Calculated properties

compound  space group  case  method  semilocal IP [eV]  semi-local DFT electron affinity (EA) [eV]
rhombohedral Sr3(AsO4)2 (strontium arsenate)  #166  (0001) face, atoms: as cut  DFT (r2SCAN)  3.85  -1.20